1. RbTlSnTe2 [C2/m, #12]: r²SCAN+rVV10 electrons per atom (filled shells, Rb 4p) 6.0, band centre from the valence band top (filled shells, Rb 4p) -11.83 eV, electrons per atom (filled shells, Tl 6s) 1.9, band centre from the valence band top (filled shells, Tl 6s) -5.09 eV, electrons per atom (filled shells, Tl 6p) 1.2, electrons per atom (filled shells, Sn 5s) 1.7
2. CrVO3 [P1, #1]: r²SCAN+U mean electron mass 17.00 m_e
3. MgPtSn [Pnma], 119Sn Mössbauer spectrum: r²SCAN isomer shift against CaSnO3 or SnO2 (Sn) 1.65 mm/s, quadrupole splitting (Sn) 1.08 mm/s, field gradient Vzz (Sn) -12.4 ×10²¹ V/m², field gradient's asymmetry (Sn) 0.55
4. C6I2F4 [P2_1/c, #14]: r²SCAN+rVV10 calculated band gap 3.21 eV
5. Pd8Pt2Ge [C2/m, #12]: r²SCAN unscreened plasma energy of free electrons 3.71 eV, least unscreened plasma energy over polarisations 3.27 eV, lowest plasmon 22.90 eV, plasmonic quality −ε1/ε2 at 633 nm 0.78, sunlight absorbed by an opaque piece 27 %, daylight through a 10 nm film 22 %
6. C11H14N3O5P [P-1]: r²SCAN+rVV10 electron mass (at 10° from a) 13 m_e
7. Ca3In2Si3O12 [Ia-3d, #230]: r²SCAN quadrupole coupling size (In) 79.9 MHz, highest NQR line (In) 13.3 MHz, field gradient Vzz (Si) -1.76 ×10²¹ V/m², field gradient's asymmetry (Si) 0.00, field gradient Vzz (O) 6.87 ×10²¹ V/m², field gradient's asymmetry (O) 0.53
8. Sr2InZrS5 [Cmc2_1, #36]: r²SCAN shifted to the HSE06 gap calculated onset above band gap 0.16 eV, onset of direct absorption at 10 per μm 0.86 eV, efficiency of an ideal solar cell 0.5 μm thick by direct absorption 16.0 %
9. Sc4Ir3Pt [R-3m]: r²SCAN states at the Fermi level 0.53 per eV per atom
10. Ho2RhSi3 [P63/mmc]: r²SCAN mean interband ε2 from 800 to 2500 nm 24
11. CsCuAuBr6 [P1]: r²SCAN+rVV10 effective density of valence states at 300 K 3.3e+20 per cm³, distance to the next valence band of its spin 0.10 eV, distance to the valence top of the other spin 0.07 eV
12. Rh3PtBi4 [P2/m, #10]: r²SCAN mean Bader charge (Rh) -0.45 e, mean Bader charge (Pt) -0.74 e, mean Bader charge (Bi) 0.52 e
13. Y2FeSbO7 [Imma, #74]: HSE06 calculated least direct gap 3.60 eV, calculated band gap with spin-orbit coupling 3.40 eV
14. PaVO5 [C2/c, #15]: r²SCAN r2SCAN gap without the coupling 3.20 eV
15. Th3Al2 [P4/mbm, #127]: r²SCAN absorption of a small sphere in water (400 to 700 nm) 11 μm²/μm³, absorption of a small sphere in water (700 to 1350 nm) 3.2 μm²/μm³
16. Ba2AlNbO6 [R-3m]: r²SCAN electrons per atom (filled shells, Ba 5p) 5.9, band centre from the valence band top (filled shells, Ba 5p) -10.66 eV, electrons per atom (filled shells, Al 3p) 0.6, band centre from the valence band top (filled shells, Al 3p) -3.87 eV, electrons per atom (filled shells, Nb 4d) 2.7, band centre from the valence band top (filled shells, Nb 4d) -3.80 eV
17. BaP2TeS8 [R-3, #148]: r²SCAN energy of formation -0.56 eV/atom
18. CrGeSe3 [R-3, #148]: r²SCAN+rVV10 mean Bader basin volume (Cr) 11.1 Å³, mean Bader basin volume (Ge) 16.2 Å³, mean Bader basin volume (Se) 28.4 Å³
19. Ca3In2Sb4 [Pnnm, #58]: r²SCAN+rVV10 energy above hull 4 meV/atom, cohesive energy 3.40 eV/atom, density 5.04 g/cm³, formation energy with spin-orbit coupling -0.832 eV/atom
20. K2MgPt2O6 [C2/m]: r²SCAN electron mass (at 18° from [10−1]) 1.3 m_e, electron mass (along b) 1.5 m_e, electron mass (at 9° from [101]) 6.5 m_e
21. Ti2Pt2InSb [I-42d, #122]: r²SCAN energy of formation -0.89 eV/atom
22. Ba2PuS6 [P4_2/nmc, #137]: HSE06 calculated band gap 1.54 eV
23. Tl2CrPu3O12 [C2/m, #12]: r²SCAN effective density of valence states at 300 K 1.2e+20 per cm³, distance to the next valence band of its spin 0.06 eV, distance to the valence top of the other spin 0.73 eV
24. InHf4N3 [P63/mmc]: r²SCAN interband ε2 (0.5 eV) 53, interband ε2 (0.75 eV) 44, interband ε2 (1 eV) 51, interband ε2 (1.25 eV) 49, interband ε2 (1.5 eV) 37, interband ε2 (2 eV) 24